Calculated properties

When SrRhAsO6 (P312, no. 149) is calculated with DFT (r2SCAN), the shear modulus is 49.5 GPa, the Young's modulus E is 130 GPa, the Poisson's ratio (μ) is 0.31, the density is 5.07 g/cc, the hydrostatic bulk modulus is 103 GPa and the elastic anisotropy index Aᵁ is 1.3. When Sc5Cu2Te (I4/mcm, no. 140) is calculated with DFT (r2SCAN), the unscreened Drude plasma frequency ħω_p is 1.52 eV, the minimum Drude plasma frequency over polarization directions is 0.98 eV, the lowest plasmon energy ħω_pl is 14.39 eV, the localized surface plasmon resonance quality factor −ε_1/ε_2 at 633 nm is 0.07, the solar absorptance α_s (opaque) is 46 % and the daylight transmission at 10 nm thickness is 34 %. We ran DFT (r2SCAN) on Tl2PdF4 (I4/mmm) and found that its magnetic moment per atom is 0.0 μB per atom. When Sc5Sb2 (Cmcm, no. 63) is calculated with DFT (r2SCAN), the slope of ln(magnetic moment) vs. ln(volume) is 2.36 and the hydrostatic bulk modulus is 71.9 GPa.